At the ωB97X-D3(BJ) level, gaseous Zn(NiPr2)⁺ (triplet, cation of: (diisopropylamido)zinc) (remark: a ground state's spin is unsure; the ion is at best metastable) shows a vibrational zero-point energy of 5.290 eV. At the ωB97X-D3(BJ) level, gaseous MnBr2⁻ (quintet, anion of: manganese dibromide) shows a vibrational zero-point energy of 0.040 eV. At the ωB97X-D3(BJ) level, gaseous BCl2(NMe3)⁻ (singlet, in loosely held pieces, anion of: dichloro(trimethylamine)boron) shows a vibrational zero-point energy of 3.389 eV. According to ωB97X-D3(BJ), gaseous GaH2(NMe3)⁺ (singlet, cation of: dihydrido(trimethylamine)gallium) has a vibrational zero-point energy of 3.756 eV. At the ωB97X-D3(BJ) level, gaseous SiMe3Br (name: bromotrimethylsilane) shows a vibrational zero-point energy of 3.070 eV. At the ωB97X-D3(BJ) level, gaseous InCl(NH2)⁻ (singlet, anion of: amidochloroindium) shows a vibrational zero-point energy of 0.659 eV, a lowest normal-mode frequency (harmonic) of 131 cm^-1 and a highest harmonic frequency ω_max of 3636 cm^-1. At the ωB97X-D3(BJ) level, gaseous PI3⁺ (doublet, cation of: phosphorus triiodide) shows a vibrational zero-point energy of 0.093 eV. According to ωB97X-D3(BJ), gaseous AsI⁺ (doublet, cation of: arsenic monoiodide) has a vibrational zero-point energy of 0.021 eV and a vibrational wavenumber in the harmonic approximation of 346 cm^-1. According to ωB97X-D3(BJ), gaseous Ta(NtBu)(OH) (name: (tert-butylimido)(hydroxo)tantalum) has a vibrational zero-point energy of 3.812 eV. According to ωB97X-D3(BJ), gaseous ZnHCl⁺ (doublet, cation of: chlorohydridozinc) has a vibrational zero-point energy of 0.180 eV. According to ωB97X-D3(BJ), gaseous SeHF⁻ (doublet, anion of: fluorohydridoselenium) has a vibrational zero-point energy of 0.198 eV. At the ωB97X-D3(BJ) level, gaseous PtMe(cod) (name: (1,5-cyclooctadiene)(methyl)platinum) shows a vibrational zero-point energy of 5.977 eV. According to ωB97X-D3(BJ), gaseous Zr(NEt2) (name: (diethylamido)zirconium) (remark: a ground state's spin is unsure) has a vibrational zero-point energy of 3.783 eV. According to ωB97X-D3(BJ), gaseous W(CO)(N2)⁺ (sextet, cation of: carbonyl(dinitrogen)tungsten) has a vibrational zero-point energy of 0.413 eV, a lowest normal-mode frequency (harmonic) of 49 cm^-1 and a highest harmonic frequency ω_max of 2468 cm^-1. According to ωB97X-D3(BJ), gaseous MoCl4(NCMe)2 (name: bis(acetonitrile)tetrachloromolybdenum) has a vibrational zero-point energy of 2.739 eV. At the ωB97X-D3(BJ) level, gaseous SnMe2Br2⁻ (doublet, anion of: dibromodimethyltin) shows a vibrational zero-point energy of 1.980 eV. At the ωB97X-D3(BJ) level, gaseous CClBrI2⁺ (doublet, rearranged, cation of: bromochlorodiiodomethane) shows a vibrational zero-point energy of 0.205 eV, a lowest normal-mode frequency (harmonic) of 111 cm^-1 and a highest harmonic frequency ω_max of 860 cm^-1. At the ωB97X-D3(BJ) level, gaseous HfBr4⁺ (doublet, cation of: hafnium tetrabromide) shows a vibrational zero-point energy of 0.087 eV, a lowest normal-mode frequency (harmonic) of 40 cm^-1 and a highest harmonic frequency ω_max of 321 cm^-1. At the ωB97X-D3(BJ) level, gaseous PFBr2⁺ (doublet, cation of: dibromofluorophosphine) shows a vibrational zero-point energy of 0.162 eV. According to ωB97X-D3(BJ), gaseous InPhCl2⁻ (doublet, anion of: dichloro(phenyl)indium) has a vibrational zero-point energy of 2.503 eV. At the ωB97X-D3(BJ) level, gaseous AsCl2(NHMe) (name: dichloro(methylamino)arsine) shows a vibrational zero-point energy of 1.574 eV. At the ωB97X-D3(BJ) level, gaseous Co(SiH3)(CO)4⁺ (doublet, cation of: tetracarbonyl(silyl)cobalt) shows a vibrational zero-point energy of 1.599 eV. According to ωB97X-D3(BJ), gaseous AlMe2Br (name: bromodimethylaluminium) has a vibrational zero-point energy of 1.977 eV. At the ωB97X-D3(BJ) level, gaseous AlMe2Ph⁺ (doublet, cation of: dimethyl(phenyl)aluminium) shows a vibrational zero-point energy of 4.378 eV.